Ti₄AuIn₃ (#123) | rev-vdW-DF2 (remark: doubtful: it includes the strain energy of another functional's geometry) | ΔHf -0.24 eV per atom
ordered Hg₀.₄Zn₀.₆Te (#160) | PET-MAD-S 1.6 (machine-learned potential) | bulk modulus K 43 GPa
V₃GaC (#221) | r2SCAN+SOC | net magnetic moment μ 0.62 μ_B/atom
Y₂O₂Te (yttrium oxytelluride) (#139), +1% (110) biaxial strain | DFT (PBEsol) | average volume per atom 18.9 Å³/atom
RbKCu₄Cl₄I₂ (#6) | DFT (r2SCAN) (remark: doubtful) | orientationally averaged effective hole mass (harmonic average) 2.965 m0
InAl₄As₄Sb (#119), +0.8% (001) biaxial strain | DFT (r2SCAN) | computed minimum direct band gap 1.313 eV
Ge₅SnS₅Se (#156) | DFT (r2SCAN) (remark: doubtful: it relaxed to a cell whose proportions differ from the given one's by over 8%) | computed band-gap energy 0.00 eV
Fe₅Co₆Ga (#65) | MACE-MPA-0 (machine-learned potential) | wavenumber of the lowest-lying optical phonon at the Brillouin zone centre (negative if imaginary) 123.1 cm-1
Ta₃Ti₅ (#155), constrained to the Ta₃W₅ lattice | LAK | computed band-gap energy 0.00 eV
2H-gallium monophosphide, [1-100], [11-20] shear strain component = +2.25% | DFT (r2SCAN) | orientationally averaged effective hole mass (harmonic average) 0.289 m0 | elastic strain energy 1.883 meV per atom | shearing stress (τ) 1.331 GPa; vs experimental value: unstrained GaP (zincblende, F-43m): hole mass 0.5 m_e (300 K)
Zn2SnSe4 (I-42m) | DFT (PBEsol) | bulk modulus K 36 GPa
Mn₂Rh₃As (#164) | DFT (PBEsol) | mean density of states in a window of roughly ±0.2 eV centred on EF 0.697 states/eV per atom | near-EF spin polarization -6.00 % | maximum local spin moment 3.692 μB
C₃H₅I₅NNb (#33) | HSE06+D3(BJ) | ΔHf -0.38 eV per atom
PbTe (lead monotelluride) (#194) | DFT (LDA) (remark: doubtful) | me* 0.14 m0; vs experimental value: PbTe (halite, Fm-3m): electron mass 0.21 m_e (density-of-states)
Sr₂Ca₂P₂Se (#139), at a pressure of 1 GPa | hybrid DFT (HSE06) | computed minimum direct band gap 1.279 eV
CoPt2Ni8 (C2/m), +1% biaxial strain in the (010) plane | hybrid DFT (HSE06) | net magnetic moment μ 0.88 μ_B/atom
SrLuFe₂O₅ (#123) | DFT (PBEsol) | C13 60.81 GPa | C33 168.9 GPa | C44 59.76 GPa | maximum local spin moment 2.720 μB | Voigt-Reuss-Hill Poisson ratio ν_VRH 0.263 | longitudinal sound speed in the polycrystalline material 5.654 km s⁻¹
Pb₃ZrTi₂O₉ (#6), under uniaxial strain of +0.8% in the [001] direction | PET-MAD-S 1.6 (machine-learned potential) | average volume per atom 13.5 Å³/atom
SrSn₃Ti₄O₁₂ (#38), uniaxial [010] strain of -1.5%, laterally clamped | DFT (r2SCAN) | average nearest-neighbor distance ⟨dNN⟩ 1.954 Å | smallest first-neighbour distance of tin 2.259 Å | maximum distance from Sn to its first-shell neighbors 2.364 Å
CsVBr6 (F-43m) | optPBE-vdW | average volume per atom 37.1 Å³/atom
SrCdS2O8 (R-3) | DFT (PBEsol) | computed band-gap energy 4.44 eV
Ge₃Si₆C (#160), +2% (0001) biaxial strain, out-of-plane dimension fixed | GFN1-xTB (tight binding) (remark: doubtful: so small a gap may close between the k-points) | computed band-gap energy 0.06 eV
LaNa₂BiS₄ (#2), under uniaxial strain of -2% in the [001] direction | DFT (r2SCAN) | orientationally averaged effective hole mass (harmonic average) 0.992 m0 | elastic strain energy 2.089 meV per atom | longitudinal stress in uniaxial tension (+) or compression (−) -1.351 GPa
C₆H₆INO (#4), at a pressure of 1 GPa | r2SCAN+D3(BJ) | orientationally averaged effective hole mass (harmonic average) 1.448 m0
HgSnSeTe (#186) | rev-vdW-DF2 | ΔHf -0.10 eV per atom
Ti₃Co₅ (#123) | EAM (force field) | wavenumber of the lowest-lying optical phonon at the Brillouin zone centre (negative if imaginary) 99.20 cm-1
SbIn₃S₄Te₂ (#8) | hybrid DFT (HSE06) | computed minimum direct band gap 2.326 eV
ordered Cd₀.₅Zn₀.₅Te (#115), under uniaxial strain of +1% in the [110] direction | DFT (r2SCAN) | orientationally averaged effective hole mass (harmonic average) 0.232 m0 | median optical excitation energy 4.642 eV | elastic strain energy 0.282 meV per atom | longitudinal stress in uniaxial tension (+) or compression (−) 0.308 GPa
ordered InP₀.₂₅Sb₀.₇₅ (#121) | SOGGA | C44 29.70 GPa | Voigt-Reuss-Hill Poisson ratio ν_VRH 0.301 | estimated Vickers hardness (empirical correlation) 3.410 GPa | longitudinal sound speed in the polycrystalline material 3.763 km s⁻¹ | vt (polycrystal) 2.008 km s⁻¹ | elastic Debye temperature θD 211.0 K
Sc3BiTe5Se (P21/m) | MACE-MPA-0 (machine-learned potential) (remark: without LO-TO splitting) | highest Γ-point phonon frequency 231 cm-1
Ba₃SrRh₂O₈ (#164) | MS-PBEl | maximum local spin moment 0.561 μB
CBr₃F₃Ge (#12), at a pressure of 2 GPa | r2SCAN+D3(BJ) | orientationally averaged effective hole mass (harmonic average) 1.630 m0